Formula & Symmetry & Case & Method & Result \\
\hline
rhombohedral BaTiH$_{4}$ & R-3m, rhombohedral & - & hybrid DFT (HSE06) & calculated band gap 0.0 eV \\
cubic TiSe$_{2}$ (titanium(IV) selenide) & Fd-3m, cubic & (001) facet, 10.0 Å slab & HISS & ionization potential 6.2 eV \\
tetragonal Pd$_{5}$Ni & P4/mmm, tetragonal & - & HISS & calculated band gap 0.0 eV \\
InGa4Sb5 & Imm2 & (010) surface, 10.9 Å film & DFT (r2SCAN) & surface energy 0.6 J/m2 \\